Computed values

* ScCu2Si (Cmcm), (001) surface, 9.5 Å film: r2SCAN+D3(BJ)-ATM electronic density of states near the Fermi level (within about 0.2 eV) 0.250 states/eV per atom
* In2SnSe (I-42d), (110) surface, 6.7 Å film: r²SCAN surface energy γ 0.42 J m-2
* CdSe (P4<sub>2</sub>/mnm), (001) facet, d<sub>slab</sub> = 4.3 Å: N12 E<sub>vac</sub> − E<sub>CBM</sub> 3.34 eV; vs observed: CdSe (hexagonal, P63mc): electron affinity = 4.95 eV
* V<sub>3</sub>B<sub>2</sub> (P4/mbm), Pb atom occupying a vanadium lattice site (Pb<sub>V</sub>) (6-fold site), 1 out of 18: MS1 (remark: doubtful: it includes the strain energy of another functional's geometry) ΔE<sub>sub</sub> 6.67 eV
* Ga<sub>2</sub>V<sub>8</sub>C<sub>3</sub>N<sub>3</sub> (P-3m1): r2SCAN+D3(BJ)-ATM electronic density of states near the Fermi level (within about 0.4 eV) 0.603 states/eV per atom
* Bi<sub>4</sub>AgPd<sub>3</sub>Sr<sub>2</sub> (P-4m2): vdW-DF2 electronic density of states near the Fermi level (within about 0.4 eV) 0.440 states/eV per atom
* Rb2HOCl (P21/m): HSE06 length of lattice vector a 6.759 Å, b-axis lattice constant 4.459 Å, c 8.677 Å, calculated density 2.972 g cm⁻³, ⟨d<sub>NN</sub>⟩ 2.132 Å, conventional-cell β 107.4 deg
* ZrTl<sub>2</sub>Br<sub>6</sub> (C2/m): r²SCAN cell volume per atom 33.4 Å³ per atom
* Pb<sub>2</sub>CaTe<sub>3</sub> (Immm), (010) facet, d<sub>slab</sub> = 16.0 Å: r2SCAN+rVV10 surface energy γ 0.38 J m-2
* VHf<sub>3</sub>S<sub>2</sub>Se<sub>6</sub> (Cm), two-dimensional (2D) nanosheet, 2-layer slab: LDA calculated VBM–CBM gap 0.00 eV
* Bi<sub>2</sub>In<sub>4</sub>SeS (F222): HSE06 electronic density of states near the Fermi level (within about 0.4 eV) 0.266 states/eV per atom, enthalpy of mixing ΔH<sub>mix</sub> from the I41/amd end members In<sub>2</sub>BiSe and In<sub>2</sub>BiS 1.657 meV atom⁻¹
* Mo<sub>2</sub>TaTi<sub>2</sub> (R-3m), (0001) facet, d<sub>slab</sub> = 9.2 Å: MACE-MPA-0 (machine-learned potential) surface energy γ 2.24 J m-2